First-principles data

r²SCAN run on Nb8Rh (space group Fmmm) finished: Debye temperature from elastic constants = 314.3 K
r2SCAN+D3(BJ) run on W3MoS8 (space group Imm2, orthorhombic), -3% biaxial strain in the (010) plane (remark: doubtful) finished: effective mass of electrons = 0.49 m_0
TASK run on chalcopyrite cadmium tin phosphide (space group I-42d, tetragonal), +2% biaxial strain in the (100) plane finished: effective mass of electrons = 0.11 m_0; vs measured: unstrained CdSnP2 (I-42d): electron mass = 0.035 m_e (density-of-states)
PBEsol run on Nb2Ru3IrCo2 (space group Pmm2), at 15 GPa finished: calculated band gap = 0.00 eV